Simulation summary

Cs2Ge2Br3I3 [Cm], -3.6% biaxial strain in the (001) plane; DFT (PBEsol) (remark: doubtful); minimum distance from I to its nearest neighbors 2.773 Å
SO6I2 [C2/c]; PBE+D3(BJ); minimum distance from I to its nearest neighbors 1.996 Å; longest I–X distance (X = first-shell neighbor) 2.016 Å
ZrTiI₈ [C2, No. 5]; r²SCAN+D3(BJ); minimum distance from I to its nearest neighbors 2.574 Å; longest I–X distance (X = first-shell neighbor) 3.031 Å
RbAu₃PI [P3m1, No. 156], under +3% shear between [112̄0] and [0001]; DFT (PBEsol) (remark: doubtful); minimum distance from I to its nearest neighbors 2.790 Å; longest I–X distance (X = first-shell neighbor) 2.836 Å